Computed values

| formula | system | theory | remark | binding-energy shift of the Al 2p photoemission peak from its position in the defect-free material [eV] |
|---|---|---|---|---|
| alpha-alumina | fluorine–fluorine defect pair (F_O–F_O), charge -2, atom: Al with 3 O at 1.94 to 2.15 Å, 1.2 Å from the defect | HSE06 ΔSCF on r²SCAN geometries | such values missed their lab check, which had only other elements | -2.08 |
| wurtzite aluminum nitride | oxygen–vacancy defect pair (O_N–V_N), charge 0, atom: Al with 2 N at 1.92 to 1.93 Å and 1 O at 2.10 Å, 1.8 Å from the defect | HSE06 ΔSCF on r²SCAN geometries | such values missed their lab check, which had only other elements | -0.21 |